First-principles data

L12 PtCu3 | LDA | computed electronic band gap 0.00 eV; vs experiment: band gap = 0 eV (ordered L1_2, metallic, no gap)
Fe3Pt (I4/mmm) | HSE | computed electronic band gap 0.00 eV
Be4CdTe5 (I-4m2), (100) surface, 6.1 Å film | HISS+SOC | computed electronic band gap 1.48 eV
BaCaCu2Si2 (P-3m1) | r²SCAN | computed electronic band gap 0.00 eV
Au8Ag2InGa (C2/m) | HISS | computed electronic band gap 0.00 eV
Nb3In (P4/mmm), (110) facet, 7.2 Å thin film | r²SCAN | computed electronic band gap 0.00 eV; vs experiment: bulk Nb3In (Pm-3n): band gap = 0 eV (a metal, no gap)
Ca2OS (Pmmn) | HSE | computed electronic band gap 3.59 eV
Pd3Sn (I4/mmm), (100) facet, 6.1 Å thin film | GGA-PBEsol | computed electronic band gap 0.00 eV
TiCu3Al2 (P63/mmc), (10-10) facet, 10.6 Å thin film | HSE | computed electronic band gap 0.00 eV
CoCu5Al (I4mm) | HSE | computed electronic band gap 0.00 eV
RbNaPb2SbAs (Cm) | r²SCAN | computed electronic band gap 0.43 eV
Cs4AsI (C2/m) | HSE | computed electronic band gap 0.30 eV